compound & symmetry & case & theory & remark & result \\
\hline
lutetium bismuth oxide LuBiO3 & Pnma, no. 62 & positive charge carriers (holes) & r2SCAN+SOC & - & thermopower at 900 K for a doping level of 1e+18 cm⁻³ 746 μV/K; thermopower at 900 K for a doping level of 1e+19 cm⁻³ 548 μV/K; thermopower at 900 K for a doping level of 1e+20 cm⁻³ 352 μV/K; thermopower at 900 K for a doping level of 1e+21 cm⁻³ 171 μV/K \\
ZrTa2N & P4/nmm & - & r²SCAN & - & resistivity at room temperature with current parallel to a 30 uOhm cm; resistivity ρc at room temperature 44 uOhm cm \\
NbOBr3 & P-42_1m, no. 113 & n-type conduction & r2SCAN+SOC & The electrons are so heavy that they may hop rather than move in bands, which the calculation assumes & thermopower at 600 K for a doping level of 1e+18 cm⁻³ -758 μV/K; thermopower at 600 K for a doping level of 1e+19 cm⁻³ -560 μV/K; thermopower at 600 K for a doping level of 1e+20 cm⁻³ -362 μV/K; thermopower at 600 K for a doping level of 1e+21 cm⁻³ -170 μV/K \\
intermetallic Ta2Co & I4/mcm, no. 140 & calculated at 600 K & r²SCAN & - & phonon frequency at which cumulative κ_lat reaches 50% of the total 76 cm-1; phonon frequency at which cumulative κ_lat reaches 90% of the total 261 cm-1 \\